First-principles data

Formula & Symmetry & Functional & Density of states at the Fermi level [per eV per atom] \\
\hline
Hf2Zn3In & Fmmm & DFT (r2SCAN) & 0.41 \\